First-principles data

B3LYP-D4/C-PCM predicts that the Ga-O scission intermediate (Ga2O3 model cluster: Ga(OH)2(H2O)-OGa(OH)2(H2O), etchant: NH3, solvent: water) (3 further explicit waters, etchant at 1 mol/L, a path on which the metal first binds the new group; at this point: with the bond whole and a new group other than water on the metal) has a Ga–O distance to the leaving group of 1.892 Å, a new Ga–N bond length of 1.993 Å and a ∠(new ligand–central atom–leaving group) of 104 deg.
r2SCAN-D4//ωB97X-D3(BJ) predicts that the dissociative attachment of a free electron to P(O)H2 (gas phase, products P(O)H⁻ and H) (remark: not checked against measurements) has a thermodynamic threshold energy at 0 K of 1.05 eV.
ωB97M-V//r2SCAN+rVV10 with a CCSD(T) cluster correction predicts that the etch step (*O)2SiF2 + HF(g) → (*O)SiF3 + *OH (HF breaking the Si-O back bond, with a neighbouring group of the surface as the proton's relay) on amorphous SiO2 with 4.1 OH per nm² (at a site where one Si atom starts bonded to F at 1.58, F at 1.58, O at 1.59, O at 1.61 Å, 1.45 nm² cell) (remark: not checked against measurements; one patch of a glass that a learned potential made; one site of one small amorphous model; the surface is metastable, as it has a lower form) has an adsorption energy of the reactant in the initial state, negative when bound of -0.55 eV.
scalar-relativistic Hartree-Fock gives an isolated pair of neutral Sb and Xe atoms (lowest electronic state found, relative to the separate atoms) (remark: not checked against measurements) an interatomic potential energy U(r) at r = 0.8 Å of 806.7 eV, an interatomic potential energy U(r) at r = 0.9 Å of 517.6 eV, an interatomic potential energy U(r) at r = 1 Å of 335.2 eV, an interatomic potential energy U(r) at r = 1.1 Å of 222.2 eV, an interatomic potential energy U(r) at r = 1.2 Å of 151.7 eV and an interatomic potential energy U(r) at r = 1.3 Å of 106.2 eV.
rev-vdW-DF2//r2SCAN+rVV10 gives the reaction MoCl5 → MoCl4* + Cl* at a full inhibitor layer of hexafluoroacetylacetone (enol) (bound by Hhfac → C5HO2F6* + ½ H2; 2.6 per nm²) on bare Mo(110) (1.54 nm² cell) (remark: not checked against measurements; from a constrained structure, not a true saddle; the top may be a constrained point on the way into the layer) a ΔETS (vs. separated reactants) of 0.55 eV.
HISS predicts that a regular O atom near the interface of amorphous HfO2 on amorphous InGa3Zn2O8 (2.0 Å into the amorphous HfO2 from interface 1, total charge +1, reaction: O-H → H on another O, sought towards the channel's middle) (remark: one path at one site in one model; the reactants have a lower arrangement; not checked against measurements) has a ΔE‡ (forward) of 0.39 eV.
harmonic transition-state theory on optB88-vdW//rev-vdW-DF2 gives the reaction IrO(EtCp)* → IrO* + (EtCp)* on Ir(211) (remark: the same calculation in rev-vdW-DF2 missed its lab check on barriers; no saddle, as the path falls straight to the products) a log10 of the forward rate constant in s⁻¹ at 200 °C of 11.7, a log10 of the forward rate constant in s⁻¹ at 300 °C of 11.8, a log10 of the forward rate constant in s⁻¹ at 400 °C of 11.9 and a log10 of the backward rate constant in site⁻¹ s⁻¹ at 300 °C and unit coverages of 2.9.
r2SCAN + spin-orbit coupling + Boltzmann transport predicts that L12 zirconium trialuminide (space group Pm-3m) (remark: the same calculation in r2SCAN missed its lab check) has a phonon-limited electrical resistivity at 295 K of 9.87 μΩ-cm, a phonon-limited electrical resistivity at 373 K of 13.0 μΩ-cm and a phonon-limited electrical resistivity at 673 K of 24.7 μΩ-cm.
ωB97X-D3(BJ) gives gaseous B(OiPr) (name: isopropoxoboron) a stockholder (Hirshfeld) charge on B of -0.05 e and a net charge on the O-i-Pr group from Hirshfeld population analysis of 0.05 e.
rev-vdW-DF2 gives free-standing monolayer 1T-HfS2 (remark: such values missed their lab check) an EV relative to E_vac of -6.52 eV.
r2SCAN-D4/SMD//B3LYP-D4 gives CH3COOH + Sn(OH)2(CH3)(OSn(OH)2(CH3)) → Sn(OH)2(CH3)(OC(O)(CH3)) + Sn(OH)3(CH3) (aqueous phase) (in pure water, 1 M undissociated molecules, continuum solvation only) (remark: checked against only a few measurements) a free energy of reaction ΔGr (T = 25 °C) of -15.1 kJ/mol.
rev-vdW-DF2 on r2SCAN+rVV10 geometries predicts that the reaction Si-N + NH3 → Si-NH2 + H-N of one molecule with one Si-N bond in amorphous SiOCN containing 11 atomic percent hydrogen (modeled as Si40O40N18C10H14) (averaged over 3 representative bonds) (remark: barely checked against measurements; the glass is a bond-switching model; probably about 0.2 eV too low, to judge by coupled cluster on molecules; at some sites the attacked bond doesn't fully break; at some sites a higher saddle may lie on the way; at some sites it includes the molecule's move from another atom, where it may react more easily) has an activation energy relative to the molecule's lowest-energy state next to the bond of 2.57 eV.